Task: estimate the r2SCAN result for MgVSn4 (I4/mcm).
Answer: states at the Fermi level 0.39 per eV per atom

Q: What does r2SCAN give for RhRuNiTa (Pmmm)?
A: The states at the Fermi level is 0.74 per eV per atom.

Task: estimate the r2SCAN result for ordered Hf$_{0.75}$Ti$_{0.25}$N (R$\bar{3}$m).
Answer: states at the Fermi level 0.32 per eV per atom

Task: estimate the r2SCAN result for MnPd3Cu2 (Cmmm).
Answer: states at the Fermi level 0.16 per eV per atom

Q: What does r2SCAN give for Cu$_{3}$PtNi$_{2}$ (R$\bar{3}$m)?
A: The states at the Fermi level is 0.69 per eV per atom.

Task: estimate the r2SCAN result for Mo$_{2}$La$_{2}$Ge$_{2}$C (C2/m).
Answer: states at the Fermi level 0.28 per eV per atom

Q: What does r2SCAN give for AuAgYLa (F$\bar{4}$3m)?
A: The states at the Fermi level is 0.61 per eV per atom.

Task: estimate the r2SCAN result for Ga$_{3}$Ni$_{5}$Ba (Cmcm).
Answer: states at the Fermi level 0.44 per eV per atom

Task: estimate the r2SCAN result for Pt$_{5}$MnSi (P4/mmm).
Answer: states at the Fermi level 0.55 per eV per atom

Q: What does r2SCAN give for Zn$_{2}$Mg$_{9}$Ba (I4$_{1}$/amd)?
A: The states at the Fermi level is 0.35 per eV per atom.

Q: What does r2SCAN give for Ti$_{5}$NaSe$_{8}$ (C2/m)?
A: The states at the Fermi level is 0.32 per eV per atom.

Task: estimate the r2SCAN result for NiCu2Au4 (I4/mmm).
Answer: states at the Fermi level 0.39 per eV per atom